Simulation summary

DFT-r2SCAN gives CsVI3 [P63/mmc] (no spin) a ΔE with respect to the FM-initialized state of 2180 meV per V atom.
PBE+D3(BJ) gives W2O3S3 [Cmm2, No. 35] (remark: doubtful) a c of 5.506 Å and a shortest center-to-vertex distance in the W coordination polyhedron of 1.710 Å.
GFN1-xTB (tight binding) predicts that InGaAlAs3 [P3m1, No. 156] has a lowest zone-center optical phonon frequency (negative if imaginary) of 13.88 cm⁻¹.
DFT-PBEsol gives LaYB6C6 [R3m, No. 160] (biaxially strained by +1% in the (0001) plane) a strain along the (0001) plane normal of -1.044 %.
DFT-PBE gives CdZnHg2Te4 [P-42m] (remark: doubtful: so small a gap may close between the k-points) a calculated energy gap of 0.0 eV.
MACE-MPA-0+D3(BJ) (machine-learned potential) predicts that InGa5P6 [Cm, No. 8] (strained +3.6% in shear between [100] and [001]) has an elastic strain energy of 2.971 meV atom⁻¹ and a σ_shear of 1.239 GPa.
rVV10 gives TiTaSe4 [P-3m1, No. 164] a density of electronic states g(E) within roughly 0.2 eV on either side of the Fermi level of 0.466 states/eV per atom.
DFT-r2SCAN predicts that NaLiCr3O7 [Pm, No. 6] has a largest single-site spin moment (m_max) of 2.690 μB.
DFT-PBEsol gives ordered Ta2.5Nb2.5N6 [P321, No. 150] (using the Ta5V5N12 cell parameters) a mean distance to the closest neighbouring atom of 2.070 Å and a Nb-site bond length averaged over the 6 nearest neighbours of 2.099 Å.
DFT-HSE06 predicts that a freestanding sheet of AlN (both in-plane lattice constants changed by -0.8%) has a calculated lowest direct bandgap of 4.871 eV.
DFT (LDA) gives ordered CdS0.5Se0.5 [P4/mmm, No. 123] (at 2 GPa) an a of 3.835 Å, a c of 5.433 Å, a calculated density of 6.980 g/cm3, a mean distance to the closest neighbouring atom of 2.712 Å, a shortest center-to-vertex distance in the Cd coordination polyhedron of 2.712 Å and a maximum first-shell bond length around cadmium of 2.717 Å.
DFT (LDA) gives SiO2 [I41/amd, No. 141] an E − E(C2/c) of -27.46 meV atom⁻¹.